Formula	Symmetry	Functional	E_mix (ref. Ga3AlN2P2 and In3AlN2P2, both Amm2) [meV/atom]
ordered In0.5GaAl0.5NP	Pm, No. 6	r2SCAN+rVV10+SOC	14.36